DFT results

At the r2SCAN+rVV10 with HSE06 band edges level, H in an interstitial position in BiInS3 (Pnma) (in the growth that favours it most) (remark: further charges may be stable) shows a formation energy with Fermi level at valence band top (charge +1) of -0.46 eV, a formation energy with Fermi level at valence band top (charge 0) of 1.59 eV and a formation energy with Fermi level at valence band top (charge -1) of 3.62 eV. At the r2SCAN with HSE06 band edges level, substitutional Al on the Si site in tetragonal SiS2 (in the growth that favours it most) (remark: further charges may be stable) shows a formation energy with Fermi level at valence band top (charge +2) of 1.25 eV, a formation energy with Fermi level at valence band top (charge +1) of 1.35 eV, a formation energy with Fermi level at valence band top (charge 0) of 1.18 eV and a formation energy with Fermi level at valence band top (charge -1) of 2.12 eV.